Computed values

MoV2N3 [R32, no. 155] by vdW-DF-cx (remark: doubtful: it includes the strain energy of another functional's geometry) → energy of mixing from MoN and VN in the P-6m2 structure -36.34 meV/atom